First-principles data

| Compound | Symmetry | Method | Result |
|---|---|---|---|
| tetragonal Al1 In1 K2 Te4 | I-42m | G0W0 from r²SCAN (with r²SCAN's spin-orbit coupling added) | theoretical least direct gap by G0W0 with spin-orbit coupling 2.76 eV; theoretical excess of the least direct gap over the band gap by G0W0 with spin-orbit coupling 0.29 eV |
| Re2AlB | P63/mmc | r2SCAN | energy of formation -0.08 eV per atom |
| orthorhombic Al1 I1 S1 | Pca2_1 | HSE06 | theoretical band gap 3.98 eV |
| monoclinic Al2 Cu4 Pt1 | C2/m | r2SCAN | net moment 0.00 μB per atom |